| Compound | Space group | Case | Functional | Result | lab value |
|---|---|---|---|---|---|
| AlN | - | - | GGA-PBEsol | G_H 119.8 GPa; VRH-averaged elastic modulus E 300.1 GPa; C11 381.4 GPa; C12 137.7 GPa; C13 107.4 GPa | shear modulus = 130 GPa, Young's modulus = 340 GPa, C11 = 410 GPa, C12 = 148.5 GPa (single crystal, ultrasonic pulse-echo), C13 = 99 GPa (wurtzite, 298 K) |
| LiPN2 | I-42d | under uniaxial strain of +2% in the [100] direction | GGA-PBEsol | G_H 97.22 GPa; VRH-averaged elastic modulus E 234.1 GPa; elastic strain energy 2.148 meV per atom; uniaxial stress σ (positive in tension) 3.787 GPa; Poisson's ratio (Voigt–Reuss–Hill average) 0.204 | - |
| CaCN2 | R-3m | - | LDA | G_H 13.05 GPa; VRH-averaged elastic modulus E 37.20 GPa; C11 109.9 GPa; C12 44.72 GPa; C13 65.48 GPa | - |
| AlBN2 | P3m1 | biaxially strained by -2.4% in the (10-10) plane | GGA-PBEsol | G_H 131.8 GPa; VRH-averaged elastic modulus E 339.7 GPa; elastic strain energy 16.82 meV per atom; mean in-plane normal stress in the tension-positive convention -13.66 GPa; Poisson's ratio (Voigt–Reuss–Hill average) 0.289 | - |
| CaF2 | Fm-3m | external pressure of 16 GPa | GGA-PBEsol | G_H 53.31 GPa; VRH-averaged elastic modulus E 143.5 GPa; C11 246.7 GPa; C12 108.7 GPa; C44 44.84 GPa | CaF2 (Fm-3m) at ambient pressure: Young's modulus = 96.5 GPa (single crystal), C11 = 164.2 GPa (single crystal, 298 K); CaF2 (cubic, Fm-3m) at ambient pressure: C12 = 46 GPa (single crystal, 298 K); CaF2 (fluorite, Fm-3m) at ambient pressure: shear modulus = 42.5 GPa, C44 = 33.8 GPa (single crystal, 295.5 K, adiabatic) |
| WRu2Ta3 | P4/mmm | - | MACE-MPA-0 (machine-learned potential) | G_H 81.19 GPa; VRH-averaged elastic modulus E 219.8 GPa; C11 345.4 GPa; C12 213.7 GPa; C13 187.8 GPa; C33 386.0 GPa | - |
| W2TaMo | P4mm | - | EAM (force field) | G_H 120.5 GPa; VRH-averaged elastic modulus E 313.2 GPa; C11 407.6 GPa; C12 184.8 GPa; C13 187.2 GPa; C33 411.8 GPa | - |
| B1 SrSe | - | - | LDA | G_H 31.50 GPa; VRH-averaged elastic modulus E 78.13 GPa; C11 119.8 GPa; C12 15.23 GPa; C44 22.15 GPa | - |